Simulation summary

According to r2SCAN, the point defect Ra_{Cs} in cesium sodium iron bromide (Cs2NaFeBr6) (#139) (1 out of 6) (remark: not the ground state) has a total spin moment per cell of 14 μ_B and a largest atomic spin magnetic moment of 3.984 μ_B.

At the PET-MAD-S 1.6 (machine-learned potential) level, ordered Ga0.5Al0.125In0.375As0.75Sb0.25 (#8) shows an isotropic aggregate VP of 4.297 km s⁻¹, a transverse wave speed cT in a polycrystalline solid of 2.427 km s⁻¹ and a θD from the mean sound velocity of 270.0 K.

According to BEEF-vdW, ordered Zr0.5Ti0.5Zn2Al5 (#2) (remark: doubtful: it includes the strain energy of another functional's geometry) has a ΔEf of -0.16 eV atom⁻¹.

At the r2SCAN+rVV10 level, Ti2MnTe6 (C2/m) shows an average volume per atom of 27.2 Å^3/atom.